Calculated properties

According to r2SCAN+SOC, Ba2Zn3Si (P-6m2, hexagonal) has a volume per atom of 27.7 Å3/atom. At the PET-MAD-S 1.6 (machine-learned potential) level, LaAlCO (P63mc) shows a K_0 of 133 GPa. At the r2SCAN+D4 level, Se2Te (C2) shows an enthalpy of formation of -0.01 eV per atom. At the r²SCAN level, AlBP2 (R3m, rhombohedral) (+2% strain applied along the [0001] axis) shows a length of lattice vector a of 3.513 Å, a cell length c of 18.18 Å, a theoretical density of 2.557 g/cc, an average nearest-neighbor distance of 2.096 Å, a minimum first-shell distance around Al of 2.269 Å and a longest Al bond length in the first coordination shell of 2.410 Å. According to PBEsol on HSE06 bands+SOC, ordered Mg0.25Zn0.75O (I-42m, tetragonal) has a spherically averaged electron mobility μ_n (300 K) of 217.2 cm²/Vs, an ab-plane electron mobility μ_e at T = 300 K of 218.2 cm²/Vs, a c-axis electron mobility at 300 K of 215.0 cm²/Vs, a μ_e along the stress axis at 300 K of 218.2 cm²/Vs and an electron mobility μ_e at 300 K averaged over directions normal to the stress axis of 216.6 cm²/Vs. According to r²SCAN, LaHfNbO6 (P-31c, trigonal) (+0.5% (0001) biaxial strain) has a length of lattice vector a of 5.420 Å, a cell length c of 10.17 Å, a theoretical density of 6.501 g/cc, an average nearest-neighbor distance of 2.058 Å, a minimum first-shell distance around Hf of 2.081 Å and a longest Hf bond length in the first coordination shell of 2.081 Å. At the r²SCAN level, LaInAlSn (Pmmm, orthorhombic) shows a volume per atom of 25.6 Å3/atom. At the GGA-PBEsol level, La2CoNiS6 (R-3, rhombohedral) shows an enthalpy of formation of -1.24 eV per atom. At the LAK level, Cs2VMnF6 (Fm-3m, cubic) shows a volume per atom of 16.1 Å3/atom. According to GGA-PBEsol, Al2B4N5P (R3, rhombohedral) has a K_0 of 210 GPa. At the r²SCAN level, BaPtCuGe2 (I-4m2, tetragonal) shows a theoretical density of 8.325 g/cc, an average nearest-neighbor distance of 2.687 Å, a length of lattice vector a of 4.354 Å, a cell length c of 11.39 Å and a ⟨d_NN⟩ (Cu site, 4-fold coordination) of 2.485 Å. At the r²SCAN level, AgCu2Bi (Pmmn, orthorhombic) (in the unit cell of InCu2Bi) (remark: without LO-TO splitting) shows a highest optical phonon frequency at Γ of 202 1/cm.